According to HSE06, Ga on Mg's site next to Li on Mg's site in MgO (Fm-3m) (charge +1, spin 1/2, about Cs symmetry, nucleus: Mg with 6 O at 2.00 to 2.22 Å, 2.22 Å from the atom with the most spin) (remark: HSE06, which gave the structure, may spread the hole too far; the isotropic part lacks core polarization) has a ²⁵Mg Fermi contact term a_iso of 6.28 MHz and an anisotropic ²⁵Mg hyperfine coupling constant b (A∥ = a + 2b) of -0.63 MHz.
At the r²SCAN on HSE06 geometries level, a nearest-neighbor Mg_B–H_i pair in c-BN (charge -1, spin 1/2, about C3v symmetry, nucleus: Mg with 1 H at 1.67 Å and 4 N at 1.80 to 1.85 Å, part of the defect, 1.67 Å from the atom with the most spin) (remark: this charge is never the stable one; the isotropic part lacks core polarization) shows a ²⁵Mg Fermi contact term a_iso of 1.84 MHz and an anisotropic ²⁵Mg hyperfine coupling constant b (A∥ = a + 2b) of -1.55 MHz.
According to DD-PBE0 on HSE06 geometries, a nearest-neighbor Mg_Al–Zr_Al pair in corundum (Al2O3) (charge +1, spin 1/2, about C1 symmetry, nucleus: Mg with 6 O at 1.89 to 2.37 Å, part of the defect, 2.37 Å from the atom with the most spin) (remark: the isotropic part lacks core polarization) has a ²⁵Mg Fermi contact term a_iso of 2.01 MHz and an anisotropic ²⁵Mg hyperfine coupling constant b (A∥ = a + 2b) of -0.42 MHz.
According to DD-PBE0 on HSE06 geometries, a nearest-neighbor Mg_Al–Ti_Al pair in aluminum nitride AlN (charge +1, spin 1/2, about Cs symmetry, nucleus: Mg with 4 N at 1.98 to 2.21 Å, part of the defect, 2.21 Å from the atom with the most spin) (remark: the isotropic part lacks core polarization) has a ²⁵Mg Fermi contact term a_iso of 8.52 MHz and an anisotropic ²⁵Mg hyperfine coupling constant b (A∥ = a + 2b) of -2.08 MHz.
According to DD-PBE0 on HSE06 geometries, a nearest-neighbor Ga_Si–Mg_Si pair in alpha-quartz SiO2 (charge 0, spin 1/2, about C1 symmetry, nucleus: Mg with 4 O at 1.83 to 2.27 Å, part of the defect, 2.13 Å from the atom with the most spin) (remark: the isotropic part lacks core polarization) has a ²⁵Mg Fermi contact term a_iso of 1.85 MHz and an anisotropic ²⁵Mg hyperfine coupling constant b (A∥ = a + 2b) of -0.24 MHz.
According to DD-PBE0 on HSE06 geometries, a nearest-neighbor Mg_C–S_C pair in diamond (C) (charge -1, spin 1/2, about Cs symmetry, nucleus: Mg with 9 C at 1.80 to 2.34 Å and 1 S at 2.12 Å, part of the defect, 2.12 Å from the atom with the most spin) (remark: this charge is never the stable one; probably depends on the cell's size; the isotropic part lacks core polarization) has a ²⁵Mg Fermi contact term a_iso of 0.30 MHz and an anisotropic ²⁵Mg hyperfine coupling constant b (A∥ = a + 2b) of -0.11 MHz.
At the HSE06 level, a nearest-neighbor Cu_Zn–Mg_Zn pair in zinc oxide ZnO (charge +1, spin 1, about C1 symmetry, nucleus: Mg with 4 O at 1.95 to 1.97 Å, part of the defect, 3.29 Å from the atom with the most spin) (remark: the isotropic part lacks core polarization) shows a ²⁵Mg Fermi contact term a_iso of 0.39 MHz and an anisotropic ²⁵Mg hyperfine coupling constant b (A∥ = a + 2b) of -0.11 MHz.
At the r²SCAN on HSE06 geometries level, a nearest-neighbor Mg_Ga–Zn_Ga pair in gallium nitride GaN (charge -1, spin 1/2, about C1 symmetry, nucleus: Mg with 4 N at 2.01 to 2.10 Å, part of the defect, 2.1 Å from the atom with the most spin) (remark: the isotropic part lacks core polarization) shows a ²⁵Mg Fermi contact term a_iso of 2.80 MHz and an anisotropic ²⁵Mg hyperfine coupling constant b (A∥ = a + 2b) of -0.96 MHz.
According to r²SCAN on HSE06 geometries, Mg on Hf's site next to interstitial H in HfZrO4 (Pc) (polar orthorhombic phase, Hf and Zr in alternate (001) planes, charge 0, spin 1/2, about C1 symmetry, nucleus: Mg with 7 O at 2.06 to 2.36 Å and 1 H at 2.14 Å, part of the defect, 2.1 Å from the atom with the most spin) (remark: this charge is never the stable one; the isotropic part lacks core polarization) has a ²⁵Mg Fermi contact term a_iso of 2.79 MHz and an anisotropic ²⁵Mg hyperfine coupling constant b (A∥ = a + 2b) of -0.18 MHz.
At the r²SCAN on HSE06 geometries level, a nearest-neighbor Mg_Zr–Ta_Zr pair in baddeleyite (ZrO2) (charge 0, spin 1/2, about C1 symmetry, nucleus: Mg with 6 O at 2.08 to 2.24 Å, part of the defect, 2.18 Å from the atom with the most spin) (remark: this charge is never the stable one; the isotropic part lacks core polarization) shows a ²⁵Mg Fermi contact term a_iso of 2.13 MHz and an anisotropic ²⁵Mg hyperfine coupling constant b (A∥ = a + 2b) of -0.21 MHz.
At the HSE06 level, a nearest-neighbor Mg_Zn–W_In pair in indium gallium zinc oxide InGaZnO4 (P2/m) (Ga and Zn ordered in rows, charge +1, spin 1, on the In site with 6 O at a mean 2.19 Å, about C1 symmetry, nucleus: Mg with 5 O at 1.96 to 2.21 Å, part of the defect, 3.57 Å from the atom with the most spin) (remark: sensitive to the k-mesh; the isotropic part lacks core polarization) shows a ²⁵Mg Fermi contact term a_iso of -0.46 MHz and an anisotropic ²⁵Mg hyperfine coupling constant b (A∥ = a + 2b) of -0.11 MHz.
According to HSE06, Mg on Hf's site next to Ta on Hf's site in monoclinic HfO2 (P21/c) (charge -2, spin 1/2, about C1 symmetry, nucleus: Mg with 6 O at 2.04 to 2.26 Å, part of the defect, 3.15 Å from the atom with the most spin) (remark: the isotropic part lacks core polarization) has a ²⁵Mg Fermi contact term a_iso of -1.22 MHz and an anisotropic ²⁵Mg hyperfine coupling constant b (A∥ = a + 2b) of -0.14 MHz.
At the r²SCAN on HSE06 geometries level, a nearest-neighbor Mg_Ga–Vac_P pair in gallium phosphide GaP (charge -3, spin 1/2, about Cs symmetry, nucleus: Mg with 3 P at 2.59 to 2.64 Å and 3 Ga at 2.80 to 2.95 Å, part of the defect, 2.94 Å from the atom with the most spin) (remark: the isotropic part lacks core polarization) shows a ²⁵Mg Fermi contact term a_iso of 1.36 MHz and an anisotropic ²⁵Mg hyperfine coupling constant b (A∥ = a + 2b) of -0.68 MHz.